First-principles data

formula & theory & remark & segregation energy from its most stable site in bulk Nb (negative if bound) [eV] \\
\hline
H diffusion along the Σ3 (112)[1-10] symmetric tilt grain boundary in bcc Nb & r²SCAN & this method missed its lab check & 0.03 \\